Simulation summary

[LDA] Au2Ba4S4BrCl in P2/m (remark: doubtful: it includes the strain energy of another functional's geometry): ΔE_mix vs. R-3m Ba2AuS2Br and R-3m Ba2AuS2Cl = -30.87 meV atom⁻¹